First-principles data

| formula | space group | case | theory | electron affinity (EA) [eV] |
|---|---|---|---|---|
| cotunnite-type BaBrCl (100) surface | - | terminated by Cl over Br, from the bulk band edges | r2SCAN+rVV10 | 2.80 |
| magnesioferrite (Fe2MgO4) | - | (110) surface, terminated by a half layer of O over a half layer of Fe, a half layer of O and MgFeO2, from the bulk band edges | HSE06 hybrid DFT | 4.20 |
| orthorhombic VBiCaO5 (001) surface | Pbca | terminated by O over O, from the bulk band edges | r2SCAN meta-GGA | 3.52 |
| trigonal GaBiTeO6 (11-20) surface | P312 | terminated by 2 O over O, from the bulk band edges | r2SCAN meta-GGA | 4.24 |
| cubic NbYBa2O6 (100) surface | Fm-3m | terminated by YNbO4 over O, from the bulk band edges | HSE06 hybrid DFT | 1.59 |
| GeB3 | Imma | (110) surface, ending in B over 2 B, from the bulk band edges | r2SCAN meta-GGA | 3.11 |
| monoclinic Mo3BaO10 (10-1) surface | P21/c | terminated by 2 O over O, Mo, MoO, O, a half layer of O, Ba, O, Mo, 2 O, O, 2 O, O and Mo, pattern: 1 of 2 that end so, from the bulk band edges | HSE06 hybrid DFT | 5.74 |
| cubic ZrSr6O8 (100) surface | Fm-3m | terminated by Sr2ZrO4 over O, from the bulk band edges | HSE06 hybrid DFT | -0.04 |
| Ag2MgF8 | P21/c | (011) surface, ending in F over F (out of AgF), Ag (out of AgF), F and F, from the bulk band edges | r2SCAN meta-GGA | 8.32 |
| monoclinic TaInSr2O6 (11-1) surface | C2/m | terminated by Sr0.5O0.5 (out of Sr2O2) over O, from the bulk band edges | HSE06 hybrid DFT | 0.29 |
| cubic ordered Mg0.75Cd0.25Te (110) surface | P-43m | terminated by MgCdTe2 over Mg2Te2, from the bulk band edges | r2SCAN+rVV10 | 3.66 |
| SrCu2SiS4 | I-42m | (100) surface, ending in 2 S over SrCu2Si, from the bulk band edges | HSE06 hybrid DFT | 3.05 |
| cubic BaZrO3 | Pm-3m | (100) surface, ending in ZrO2 over BaO, from the bulk band edges | r2SCAN meta-GGA | 1.91 |
| orthorhombic Cd3SeS2 (132) surface | Fdd2 | terminated by Cd3SeS2 over Cd3SeS2, from the bulk band edges | HSE06 hybrid DFT | 4.61 |
| triclinic Gd3La5O12 (001) surface | P1 | terminated by LaO2 over La2O, from the bulk band edges | HSE06 hybrid DFT | 0.03 |
| tetragonal ordered CuGa0.5Al0.5Te2 (101) surface | I-42m | terminated by Te over Cu, Te and Al, from the bulk band edges | r2SCAN+rVV10 | 4.85 |